| Crystal | Symmetry | Functional | Remark | Bulk modulus [GPa] |
|---|---|---|---|---|
| RhIr₂Nb | #123 | hybrid DFT (HSE06) | - | 334 |
| Al₇Ag₄ | #12 | DFT (PBEsol) | - | 98 |
| PtFe₈ | #139 | EAM (force field) | - | 195 |
| RbMgMnCl6 | C2 | SevenNet-0 (machine-learned potential) | doubtful | 17 |